With HSE06 (relaxed in HSE06), we obtain for self-trapped holes (a peroxide at charge +2) in amorphous InGaZnO4 of low density (5.53 g/cm³) (on atoms within a few Å of an O site at the top of the valence band, originally bonded to Ga at 2.00 Å, Zn at 2.06 Å, In at 2.08 Å, In at 2.16 Å) (remark: a learned potential made the glass; not checked against measurements, and a related check on crystals missed; one site in one model; includes a lasting rearrangement of the glass) a (0/+2) CTL below the CBM of 1.91 eV and a (0/+2) CTL above the VBM of 0.74 eV.